First-principles data

r2SCAN run on PaMn2Ge2 [I4/mmm] finished: mass per unit volume = 9.06 g/cm³, ΔE vs. competing phases = -70 meV atom⁻¹, cohesive energy = 4.55 eV per atom, DOS at the Fermi level = 0.54 per eV per atom